DFT results

## Ni3Fe [I4/mmm], point defect Ga_Fe, 1 in 8
SevenNet-0 (machine-learned potential) results
substitution energy E_sub: -0.7 eV

## CuGa2SiN4 [P-6m2], point defect Sb_Si, 1 in 4
DFT-PBEsol results
remark: doubtful
substitution energy E_sub: 3.1 eV

## HfNbC2 [Pmmm], point defect Ti_Hf, under +0.8% of biaxial strain in the (100) plane ({110} on the underlying cubic axes), 1 in 8
DFT (LDA) results
remark: doubtful: it includes the strain energy of another functional's geometry
substitution energy E_sub: 0.5 eV

## Rb2PtCl4 [P4/mmm], Pd substituting for Pt, 1 in 4
PET-OMat-S (machine-learned potential) results
substitution energy E_sub: -0.3 eV

## In6PAs3Sb2 [Cm], point defect Sn_In (site 2 of 6), 1 in 12
DFT-PBE results
remark: doubtful: it includes the strain energy of another functional's geometry
substitution energy E_sub: 0.1 eV

## wurtzite CdTe [P63mc], As substituting for Te, 1 in 18
revPBE+D3(BJ) results
remark: doubtful: it includes the strain energy of another functional's geometry
substitution energy E_sub: 1.4 eV

## GeSi3 [P3m1], point defect As_Ge (next to 1 Ge and 3 Si), 1 in 9
SevenNet-l3i5 (machine-learned potential) results
substitution energy E_sub: 0.2 eV

## HfSn3S2Se6 [P3m1], point defect As_Se (site 3 of 6), 1 in 18
PBE+D3(BJ) results
substitution energy E_sub: 2.1 eV